{"formula": "indium(II) telluride", "sg": "R3m, No. 160", "case": "(0001)-plane biaxial strain: -1.5%", "xc": "r2SCAN+D4", "energy relative to the unstrained structure [meV atom⁻¹]": 3.643, "average of the two in-plane principal stresses (tension taken as positive) [GPa]": -1.054}
{"formula": "LaZn3", "sg": "Pmmn, No. 59", "case": "fixed LaAl3 cell", "xc": "HSE06", "DOS near EF (about ±0.2 eV) [states/eV per atom]": 0.687}
{"formula": "Zr3C2", "sg": "C2/m, No. 12", "xc": "SCAN", "remark": "doubtful: it includes the strain energy of another functional's geometry", "E_form [eV/atom]": -0.93}
{"formula": "ZrZn2Si", "sg": "P4/mmm, No. 123", "xc": "optB88-vdW", "E_form [eV/atom]": -0.38}
{"formula": "NiPt", "sg": "R-3m, No. 166", "case": "(10-10)-plane biaxial strain: +1.5%", "xc": "EAM (force field)", "energy relative to the unstrained structure [meV atom⁻¹]": 4.513, "average of the two in-plane principal stresses (tension taken as positive) [GPa]": 3.759}
{"formula": "Rb2Na3LiH6", "sg": "C2", "xc": "PBEsol", "remark": "doubtful: the cell and its end members may not have kept one structure", "enthalpy of mixing ΔH_mix from the Immm end members RbNa2H3 and RbLi2H3 [meV atom⁻¹]": 11.19}
{"formula": "Li2AlGaI8", "sg": "C2", "case": "+1.5% uniaxial strain along [001], other dimensions held", "xc": "HSE06", "calculated Eg^dir [eV]": 3.826}
{"formula": "TiRuO3", "sg": "R-3, No. 148", "xc": "B1WC", "calculated E_gap [eV]": 1.45}
{"formula": "MgCaGe2P4", "sg": "I-4", "xc": "HSE12s", "calculated Eg^dir [eV]": 1.613}
{"formula": "CaCoS2O8", "sg": "C2/m, No. 12", "xc": "B3LYP", "maximum local spin moment [Bohr magnetons]": 2.695}
{"formula": "Na5Ga2", "sg": "R-3m, No. 166", "xc": "HSE06", "remark": "without LO-TO splitting", "highest Γ-point phonon frequency [1/cm]": 174}
{"formula": "NiAs-type MgSe", "sg": "P63/mmc", "case": "+0.75% biaxial strain in the (0001) plane", "xc": "PET-OMAD-S+D3(BJ) (machine-learned potential)", "mean κ_lat (T = 300 K) [W m-1 K-1]": 5.925, "phonon thermal conductivity perpendicular to the c-axis at 300 K [W m-1 K-1]": 5.228, "c-axis phonon thermal conductivity κph at T = 300 K [W m-1 K-1]": 7.321, "lattice thermal conductivity (κxx + κyy + κzz)/3 at 300 K with one isotope per element [W m-1 K-1]": 6.121}
{"formula": "YTa3Al8", "sg": "R3m", "case": "on the lattice of YZr3Al8", "xc": "r²SCAN", "DOS near EF (about ±0.4 eV) [states/eV per atom]": 0.481}
{"formula": "CsRb2MgBr5", "sg": "Immm, No. 71", "case": "(100)-plane biaxial strain: -0.75%", "xc": "PET-MAD-S 1.6+D3(BJ) (machine-learned potential)", "volume per atom [Å^3/atom]": 35.9}
{"formula": "TlSrSCl", "sg": "R3m, No. 160", "case": "fixed KSrSCl cell", "xc": "RS-DDH", "calculated Eg^dir [eV]": 3.639}
{"formula": "PdPb2", "sg": "I4/mcm, No. 140", "xc": "PBEsol", "softest optical mode frequency at q = 0 (negative if unstable) [1/cm]": 55.29}